Calculated properties

compound & space group & system & functional & remark & result \\
\hline
UCd & No. 123 & - & DFT-LDA & - & density of states within about 0.2 eV of the Fermi level 2.097 states/eV per atom; mean Fermi velocity 2.165 10⁵ m/s; spin polarisation near the Fermi level 23.06 %; largest spin moment on one atom 1.056 μB \\
FeNi$_3$S$_4$ & No. 215 & - & MGGAC & doubtful & density of states within about 0.2 eV of the Fermi level 0.472 states/eV per atom; largest spin moment on one atom 2.431 μB \\
PdPtNi$_6$ & No. 187 & spins antiparallel between neighbouring (0001) planes & BLYP & - & density of states within about 0.2 eV of the Fermi level 2.736 states/eV per atom; spin polarisation near the Fermi level -3.24 %; largest spin moment on one atom 0.291 μB \\
Zr$_2$CoSi$_2$ & No. 12 & +1.5% axial strain in the [001] direction & OFR2 & - & density of states within about 0.2 eV of the Fermi level 0.714 states/eV per atom \\